Computed values

With r2SCAN and r2SCAN+rVV10, we obtain for trigonal scandium(III) telluride (P-31c, no. 163) a static dielectric constant of 22.9. With r2SCAN and r2SCAN+rVV10, we obtain for orthorhombic Cs3CdI5 (Pnma, no. 62) an electronic permittivity of 3.23, an ionic permittivity of 3.16, a refractive index of 1.80, a birefringence of 0.021, a reflectance below the gap of 0.081 and an electronic polarisability of 43.8 Å³ per formula unit. With r2SCAN+SOC, we obtain for holes in monoclinic Hg3Se2S (Cc, no. 9) (remark: The undoped crystal's own electrons and holes change the coefficient by 10 μV/K or more up to 10¹⁹ per cm³ at 300 K, up to 10²⁰ at 600 K and up to 10²⁰ at 900 K, and the second set's often at heavier doping and lower temperature too. Those values, of which some even have their sign reversed, hang on the gap, and on giving electrons and holes the same relaxation time. r2SCAN can close a real gap. HSE06 gives these bands no gap) a highest power factor over relaxation time (with a coefficient of at least 100 microvolt per K, 300 K) of 9.9 ×10¹⁰ W/(m K² s). With r2SCAN+rVV10, we obtain for chalcopyrite In0.5Al0.5As a volume of 25.2 Å³ per atom. With r2SCAN+SOC, we obtain for holes in BaSnO2 (P21/c) a Seebeck coefficient at 600 K (doping 1e+18 per cm³) of 637 μV/K, a Seebeck coefficient at 600 K (doping 1e+19 per cm³) of 439 μV/K, a Seebeck coefficient at 600 K (doping 1e+20 per cm³) of 244 μV/K and a Seebeck coefficient at 600 K (doping 1e+21 per cm³) of 80 μV/K. Calculations on MoO3 (Pc) with r2SCAN and r2SCAN+rVV10 yield a refractive indices for light polarised (at θ = 76° from z and φ = 0° from x) of 1.945, a refractive indices for light polarised (at θ = 14° from z and φ = 180° from x) of 2.504 and a refractive indices for light polarised (along b) of 2.553. Measurements on MoO3 (Pnma) find a refractive index of 2.3. Calculations on orthorhombic Na2S·5H2O (Cmcm, no. 63) with r2SCAN and r2SCAN+rVV10 yield a highest polar longitudinal frequency of 3582 cm-1. Calculations on electrons in monoclinic Cu2Al2Se3S (C2, no. 5) with HSE06+SOC yield a Seebeck coefficient at 600 K (doping 1e+18 per cm³) of -372 μV/K, a Seebeck coefficient at 600 K (doping 1e+19 per cm³) of -186 μV/K and a Seebeck coefficient at 600 K (doping 1e+20 per cm³) of -78 μV/K. With HSE06+SOC, we obtain for electrons in α-quartz-type boron arsenate a Seebeck coefficient at 900 K (doping 1e+18 per cm³) of -573 μV/K, a Seebeck coefficient at 900 K (doping 1e+19 per cm³) of -376 μV/K, a Seebeck coefficient at 900 K (doping 1e+20 per cm³) of -188 μV/K and a Seebeck coefficient at 900 K (doping 1e+21 per cm³) of -45 μV/K. Calculations on La4O4SeS2 (Amm2) with r2SCAN yield a formation energy of -3.14 eV per atom. With r2SCAN, we obtain for monoclinic Cu2MgSiTeSe3 (Cm, no. 8) (remark: signs depend on the cell's orientation) a piezoelectric stress coefficient (e31) of 0.08 C/m², a piezoelectric stress coefficient (e32) of -0.15 C/m², a piezoelectric stress coefficient (e33) of 0.08 C/m² and a piezoelectric stress coefficient (e35) of -0.04 C/m². Calculations on electrons in rhombohedral Ba3Bi2Te2S4 (R-3m, no. 166) with r2SCAN+SOC (remark: The undoped crystal's own electrons and holes change the coefficient by 10 μV/K or more up to 10¹⁸ per cm³ at 600 K and up to 10¹⁹ at 900 K, and the second set's often at heavier doping and lower temperature too. Those values hang on the gap, and on giving electrons and holes the same relaxation time. r2SCAN usually makes a gap too narrow. HSE06 gives these bands a gap of 0.33 eV) yield a Seebeck coefficient at 300 K (doping 1e+18 per cm³) of -291 μV/K, a Seebeck coefficient at 300 K (doping 1e+19 per cm³) of -108 μV/K and a Seebeck coefficient at 300 K (doping 1e+20 per cm³) of -29 μV/K.